DFT results

ZrGe2N4 (space group P21/m) | r2SCAN | net spin moment: 0.00 Bohr magnetons per atom
RuBeBiO5 (space group P-1) | r2SCAN | net spin moment: 0.00 Bohr magnetons per atom
In2TiC (space group Cmcm) | r2SCAN | net spin moment: 0.00 Bohr magnetons per atom
triiron tetraoxide (Fe3O4) (space group C2/m) | r²SCAN+U | net spin moment: 0.07 Bohr magnetons per atom; vs observed: Fe3O4 (inverse spinel, Fd-3m): saturation moment per atom 0.586 μB (low temperature)
Pd3CoMoP5 (space group P21/m) | r²SCAN+rVV10 | net spin moment: 0.00 Bohr magnetons per atom
Tl2MoO6 (space group Pbca) | r2SCAN | net spin moment: 0.00 Bohr magnetons per atom
Lu3O4 (space group C2/c) | r2SCAN | net spin moment: 0.00 Bohr magnetons per atom
K3MoN3 (space group Cmcm) | r2SCAN | net spin moment: 0.00 Bohr magnetons per atom
MoCu2O4F2 (space group Pbcn) | r2SCAN | net spin moment: 0.00 Bohr magnetons per atom
AlIrMn3 (space group P212121) | r2SCAN | net spin moment: 0.00 Bohr magnetons per atom
Pd4MnH (space group Cmmm) | r2SCAN | net spin moment: 0.83 Bohr magnetons per atom
GaBi3Te6 (space group P21/m) | r²SCAN+rVV10 | net spin moment: 0.00 Bohr magnetons per atom
VSnO2 (space group Cmcm) | r²SCAN+U+rVV10 (remark: the magnetic order is undecided) | net spin moment: 0.00 Bohr magnetons per atom
MoCrCaO4 (space group Pmmn) | r²SCAN+U | net spin moment: 0.00 Bohr magnetons per atom
SnZn3O5 (space group P63/mmc) | r²SCAN+rVV10 | net spin moment: 0.00 Bohr magnetons per atom
Cr5LiAs6 (space group Pnnm) | r2SCAN | net spin moment: 0.00 Bohr magnetons per atom
Ag4ZnS3 (space group R-3m) | r²SCAN+rVV10 | net spin moment: 0.00 Bohr magnetons per atom
güggenite (MgCu2O3) | r2SCAN | net spin moment: 0.00 Bohr magnetons per atom
Co9MnZrTm5Si2 (space group P3m1) | r2SCAN (remark: 4f moments left out) | net spin moment: 0.44 Bohr magnetons per atom
AlZnNbSi (space group Imm2) | r2SCAN | net spin moment: 0.00 Bohr magnetons per atom
Ba6Si (space group P21/c) | r2SCAN | net spin moment: 0.04 Bohr magnetons per atom
IrCoTi4 (space group P4/mmm) | r2SCAN (remark: the magnetic order is undecided) | net spin moment: 0.00 Bohr magnetons per atom
Ru2SrO6 (space group P-31m) | HSE06 | net spin moment: 0.00 Bohr magnetons per atom
LaFe4Si2 (space group R-3m) | r2SCAN (remark: the magnetic order is undecided) | net spin moment: 1.33 Bohr magnetons per atom